First-principles data

Task: estimate the r2SCAN+rVV10 result for Co2NbMoS6 (R-3m).
Answer: formation energy -0.88 eV per atom

Q: What does r2SCAN give for YMoAlC (P2/c)?
A: The net magnetic moment is 0.00 μB per atom.

Q: What does r2SCAN+U give for NaMnNbO3 (P3m1)?
A: The computed least direct gap is 1.34 eV.

Task: estimate the r2SCAN+rVV10 result for Bi5Au2S3 (Cmmm) (spin polarisation off).
Answer: formation energy -0.19 eV per atom